Calculated properties

α-gallium nitride, substitutional phosphorus on the nitrogen site next to a hydrogen interstitial, net spin 1 μB at charge 0 and 0 μB at charge -1, in a metastable form at charge 0; DD-r2SCAN (remark: one charge is never the lowest (negative U); such values missed their lab check); photon energy of vertical emission on electron capture at charge 0, if radiative: 0.73 eV; vertical optical transition energy for electron ionization at q = -1: 2.39 eV; vertical optical emission energy, defect to valence band, charge -1 before capture: 1.30 eV; vertical optical transition energy for hole ionization at q = 0: 2.96 eV
monoclinic HfO2 [P21/c], interstitial Cu, charge +1; DFT-HSE06 (remark: rough, as an atom is too loosely held to be harmonic); bond-stretching force constant k between Cu and its nearest O neighbor: 8.9 eV/Å²; Cu–O stretching force constant for the 2nd nearest O atom: 7.4 eV/Å²; Cu–O stretching force constant for the 3rd nearest O atom: 5.2 eV/Å²; Cu–O stretching force constant for the 4th nearest O atom: -0.2 eV/Å²; Cu–O stretching force constant for the 5th nearest O atom: -0.2 eV/Å²; Cu–O stretching force constant for the 6th nearest O atom: 0.3 eV/Å²
the reaction Al(dmap)* → Al* + dmap* on Al/Cu-terminated θ-CuAl2(101), dmap: 1-dimethylamino-2-propoxide; harmonic transition-state theory on RPBE//rev-vdW-DF2 (remark: the saddle has no imaginary mode on a rigid slab); log10(k1/s⁻¹), forward step, T = 200 °C: 3.5; log10(k1/s⁻¹), forward step, T = 300 °C: 5.2; log10(k1/s⁻¹), forward step, T = 400 °C: 6.4; log10 of the backward rate constant in site⁻¹ s⁻¹ at 300 °C and unit coverages: 10.1
amorphous indium gallium zinc oxide with an atomic ratio of In:Ga:Zn = 2:1:3, O atom (bonded to 1 In, 1 Ga and 1 Zn at 1.81 to 2.12 Å), defect-free, quenched sample 5; DFT-r2SCAN (remark: such values missed their lab check; a learned potential made the glass); ¹⁷O quadrupolar coupling constant C_Q: 4.26 MHz; quadrupolar asymmetry parameter ηQ: 0.46
reaction Si2H6* → 2 SiH3* on Ni/Si-terminated NiSi(111) precovered with 1.9 Me-amd per nm², 1.54 nm² cell, Me-amd: N,N'-dimethylacetamidinate; r2SCAN+rVV10//rev-vdW-DF2 (remark: the same calculation in rev-vdW-DF2 missed its lab check on clean surfaces' barriers; the search may have missed a lower arrangement of the layer; the barrier may be far too high, as the top wasn't joined to the reactant; getting through the layer probably has a higher barrier; no saddle, as the path falls straight to the products); barrier along the proposed path, relative to the gas-phase reactant: -0.18 eV
unsupported (101) nanosheet comprising 6 cationic layers of t-ZrO2 (P42/nmc), indexed on a 3.6 × 3.6 × 5.2 Å cell, bare, doped with 2 Sm for Zr and 1 O vacancy per 45 Å² cell, dopants in the second cation layer; r2SCAN+rVV10 (remark: not checked against measurements); mean change on doping in the bond vectors of cation layer 1, counted from the face near the dopants: 0.53 Å; mean change on doping in the bond vectors of cation layer 2, counted from the face near the dopants: 0.35 Å; mean change on doping in the bond vectors of cation layer 3, counted from the face near the dopants: 0.13 Å; mean change on doping in the bond vectors of cation layer 4, counted from the face near the dopants: 0.06 Å; mean change on doping in the bond vectors of cation layer 5, counted from the face near the dopants: 0.03 Å; mean change on doping in the bond vectors of cation layer 6, counted from the face near the dopants: 0.06 Å
Mo [Im-3m], ordered alloy with Au on 1 of 16 Mo sites, neutral Mo15Au cell of symmetry Pm-3m; DFT-r2SCAN (remark: good to about 1 Å³); volume change per Au atom relative to the pure host: 1.9 Å3
gas-phase dissociative electron attachment e⁻ + Ni(OH)(dmamp) → Ni(OH)⁻ + dmamp, dmamp: 1-dimethylamino-2-methyl-2-propoxo; r2SCAN-D4//ωB97X-D3(BJ) (remark: not checked against measurements; a ground state's spin is unsure); thermochemical onset at 0 K: 3.28 eV
amorphous In-Ga oxide (In:Ga = 1:2), Ga atom (bonded to 4 O at 1.84 to 1.93 Å), defect-free, quenched sample 8; HSE06 on r2SCAN geometries (remark: such values missed their lab check; a learned potential made the glass); ⁷¹Ga C_Q: 21.8 MHz
m-HfO2(010) between two Mo(110) contacts (5.6 extra O/nm²), O atom (bonded to 3 Hf at 2.06 to 2.17 Å and 1 Mg at 2.28 Å; bonded to the added Mg; 4.4 Å into the monoclinic HfO2(010) from the electrode's outer plane) at Mg on Hf's site (3.2 Å into the monoclinic HfO2(010) from the electrode's outer plane) in a stack; PBEsol ΔSCF on r2SCAN geometries (remark: atoms' shifts narrowly missed their lab check; one small model of the interface); O 1s CLS vs. the same atom with the defect absent: -0.62 eV; contribution of initial-state effects to the oxygen 1s XPS shift compared with the same atom without the defect: -0.69 eV; final-state contribution to the O 1s core-level shift relative to the same atom without the defect: 0.07 eV
reaction Ru(hfac)2(CO)2* → Ru(hfac)2(CO)* + CO* on Ru(0001) precovered with 12.6 Si per nm², 1.59 nm² cell, hfac: hexafluoroacetylacetonate; harmonic transition-state theory on rev-vdW-DF2 (remark: this method missed its lab check on clean surfaces' barriers; the layer has a lower arrangement that the search missed; the surface itself rearranges; the search may have missed a lower arrangement of the layer; may be too fast, as any rise to the separated fragments isn't counted); base-10 logarithm of the reactive sticking coefficient at 300 °C: -5.6
V_O near the a-HfO2/a-SiO2 interface, model 2, 0.6 Å into the amorphous SiO2 from interface 1, total charge 0, reaction: the O vacancy + H2 → 2 H on its cations; RPBE (remark: one path at one site in one model; the bonds that change differ from those named; not checked against measurements); energy of the initial state with respect to the neutral site plus free H2: 0.71 eV; ETS − E(site⁰) − E(H2, gas): 2.77 eV; energy change from the isolated neutral site and gaseous H2 to the final state: 0.47 eV
Cl/Si0.5Ge0.5(100)-(2×1) at a coverage of one Cl on each dimer atom, etch step (*Si)SiCl3 + *Ge-Cl → *Si-*Ge + SiCl4(g), where the two that stay were already bonded before the step (SiCl4 leaving, with a neighbour's Cl; once the site has reacted with 2 HCl), at the Si that starts bonded to Cl at 2.04, Cl at 2.04, Cl at 2.04 and Si at 2.38 Å, whose 2.38 Å bond breaks, 1.22 nm² cell; HSE06-D3(BJ)//r2SCAN+rVV10 with a ωB97M-V cluster correction (remark: r2SCAN+rVV10 missed its lab check on barriers; includes the strain of a crowded layer; may include the relief of strain in an etched pit; one random arrangement of the alloy); reverse activation barrier with respect to the adsorbed final state: 0.93 eV
beta-Ga2O3 [C2/m], C on O's site next to Ge on Ga's site, charge 0, spin 1/2, on the Ga site with 4 O at a mean 1.84 Å and the O site with 3 Ga at a mean 1.87 Å, about C1 symmetry, nucleus: O with 3 Ga at 1.85 to 1.94 Å, 2.96 Å from the atom with the most spin; PBEsol on HSE06 geometries; a_iso(¹⁷O): -9.80 MHz; anisotropic part b of the ¹⁷O hyperfine interaction (A∥ = a_iso + 2b): -5.53 MHz; ¹⁷O NQCC: 6.44 MHz; net spin within the atom's Voronoi cell: 0.038 electrons
amorphous indium gallium zinc oxide with an atomic ratio of In:Ga:Zn = 2:3:1, O atom (bonded to 2 In and 2 Ga; to 1 In and 2 Ga without the defect; 2.94 Å from the defect) at an O vacancy holding one H (charge +1; as H on metal; the missing O was bonded to 1 In, 2 Ga and 1 Zn; nearest metals Ga at 1.8 Å, Zn at 2.2 Å, In at 2.4 Å, Ga at 3.1 Å and Zn at 3.5 Å); DFT-r2SCAN (remark: such values missed their lab check; a learned potential made the glass; includes a lasting rearrangement of the glass); ¹⁷O quadrupolar coupling constant C_Q: 2.74 MHz; quadrupolar asymmetry parameter ηQ: 0.57
short-circuited metal-ferroelectric-metal capacitor with (001)-oriented Pca21 Hf0.5Zr0.5O2 and RuAl(110) electrodes, 8 cation planes thick, ordered alloy, CsCl-type RuAl strained to fit the film, abrupt single-domain model, polarization counted from cubic fluorite, with 1/2 F added for each outermost cation at its top interface; spin-polarized r2SCAN+rVV10 on geometries relaxed without spin (remark: not checked against measurements); areal energy difference ΔE/A (polarised up minus polarised down): -0.35 J m⁻²
the product complex of the gas-phase protolysis RhCp(CO)2 + CH3SH → Rh(CH3S)(CO)2 + CpH, singlet; PW6B95-D3(BJ)//ωB97X-D3(BJ) (remark: not checked against measurements); 298 K enthalpy referenced to the isolated reactants: 21.7 kJ/mol
bare W(110) surface, one impact of a neutral 75 eV Ar atom, incident along the normal, on a line that passes 0.87 Å from W at the top and 0.84 Å from W 2.1 Å below the top, slab at 0 K, depths below the host's highest atom, negative above it; r2SCAN molecular dynamics (remark: one trajectory, not a mean); depth of the incident particle at 19.4 fs: -0.84 Å; depth of the incident particle at 23.3 fs: -0.59 Å; depth of the incident particle at 36.4 fs: -0.61 Å; depth of the incident particle at 49.6 fs: -1.71 Å; depth of the incident particle at 61.5 fs: -2.88 Å; depth of the incident particle at 73.3 fs: -4.05 Å
TiSi2 (titanium disilicide) [Fddd], freestanding 0.43-nm-diameter nanowire oriented along the [001] direction, with a the shortest axis and c the longest, 9 atoms per repeat, as Ti3Si6, 300 K, current along the wire; PBEsol on rescaled r2SCAN geometries (remark: not checked against measurements; partly reconstructed from the ideal cut); ballistic conductance G with a rigid -0.2 eV shift of the Fermi level: 0.475 G₀; ballistic conductance G with a rigid -0.1 eV shift of the Fermi level: 0.523 G₀; ballistic conductance G with a rigid +0.1 eV shift of the Fermi level: 0.502 G₀; ballistic conductance G with a rigid +0.2 eV shift of the Fermi level: 0.0894 G₀
HfZrO4 (HZO) [Pc], substitutional silicon on the hafnium site next to substitutional tungsten on the hafnium site, an ordered alloy, in its lowest form at each charge; DFT-r2SCAN (remark: the supercell may bias an open shell's anisotropy; not checked against measurements); strain derivative of the defect formation energy, dE_f/dε, for biaxial tension in the (001) plane, q = +1, EF at the VBM: -64 meV/%; strain derivative of the defect formation energy under uniaxial tension along [100], charge state +1, Fermi level at the VBM: -91 meV/%
bare tetragonal SrTiO3(001), SrO-ended, ordered monolayer of the thiol C6H6S (R-SH → RS* + H*, R = phenyl, H* on a surface anion), 3.3 molecules per nm², 1 per cell; BEEF-vdW on rev-vdW-DF2 geometries (remark: not checked against measurements); per-molecule reaction energy ΔEr (from the uncoated surface and gaseous reactant, ΔEr < 0 favorable): -1.49 eV
a bilayer of SnSSe (Se-Sn-S from the bottom) on ZrS2 sliding from AbC AbC to AbC BcA stacking, sites lettered from the bottom, anions in capitals, strained to a common lattice; DFT (LDA) (remark: not checked against measurements); max. interlayer shear stress τ_max leaving AbC AbC stacking order: 408 MPa
amorphous In-Ga-Zn oxide (In:Ga:Zn = 1:4:1), O atom (neighbours Ga at 1.84 Å (which has 4 O), Zn at 1.99 Å (4 O), In at 2.11 Å (6 O); 2.58 Å from the defect) at an O vacancy (charge 0; the missing O was bonded to 2 Ga and 1 Zn; nearest metals Ga at 1.5 Å, Ga at 1.6 Å, Zn at 2.2 Å, Zn at 3.6 Å and Zn at 3.6 Å); LAK on r2SCAN geometries (remark: such values missed their lab check; a learned potential made the glass); ¹⁷O quadrupolar coupling constant C_Q: 4.57 MHz; quadrupolar asymmetry parameter ηQ: 0.89
non-crystalline InGaZnO4 carrying 6.9 OH per nm² of surface, N atom (in C6H18N3Ta; bonded to 2 C and Ta; N-C 1.45 Å, N-Ta 1.99 Å; one of 2 alike) of the adsorbed product of the step O-H* + O-Ta(NMe2)4* → (O)2Ta(NMe2)3* + HNMe2 (earlier: Ta(NMe2)5 binds at O-H and loses NMe2 as HNMe2), coverage 0.86 per nm²; PBEsol ΔSCF on r2SCAN+rVV10 geometries (remark: not checked against measurements; one small patch, and a learned potential made the glass; the surface is metastable, as it has a lower form; the product may have lower forms); N 1s binding energy shift with respect to N bonded to 2 C and Ta in gaseous pentakis(dimethylamido)tantalum, average of 5 such atoms: 0.36 eV